monoclinic Mg3GeO4 (space group Cm, monoclinic), at 9 GPa / GW (G0W0@PBE) / calculated band gap 3.62 eV
auricupride (AuCu3), at 4 GPa / r2SCAN / density of states within about 0.2 eV of the Fermi level 0.244 states/eV per atom
MgGeN2 (space group P3m1) / PBEsol / volume 12.0 Å³ per atom
rhombohedral LiVO2 (space group R-3m, rhombohedral) / PBEsol / lattice constant a 2.764 Å / lattice constant c 14.89 Å / density 4.546 g/cm³ / mean distance to the nearest neighbour 2.008 Å / shortest distance from V to its first shell of neighbours 1.994 Å / longest distance from V to its first shell of neighbours 1.994 Å; vs lab value: a = 2.841, c = 14.75 Å (layered), density 4.4 g/cm³
orthorhombic ordered Ge0.0625Si0.9375 (space group Amm2, orthorhombic), -1.6% biaxial strain in the (010) plane / PBEsol / calculated band gap 0.17 eV
monoclinic In6PAs2Sb3 (space group Cm, monoclinic), +0.5% biaxial strain in the (100) plane / r²SCAN+rVV10 / density of states within about 0.4 eV of the Fermi level 0.401 states/eV per atom
CoPt2Ni (space group P3m1) / r2SCAN / formation energy -0.03 eV per atom
hexagonal MnCo (space group P-6m2, hexagonal), +1.5% uniaxial strain along [0001] / PBEsol / volume 10.1 Å³ per atom
orthorhombic MoFeB (space group Fmmm, orthorhombic), +3% biaxial strain in the (001) plane / PBE / calculated band gap 0.00 eV
Ga3AlO6 (space group R3) / r2SCAN / electron effective mass 0.30 electron masses
hexagonal SrLiSn (space group P6_3/mmc, hexagonal) / PBEsol / formation energy -0.58 eV per atom
trigonal Cu2CdSnO4 (space group P-3m1, trigonal), at 8 GPa / PBEsol / change in volume -6.880 %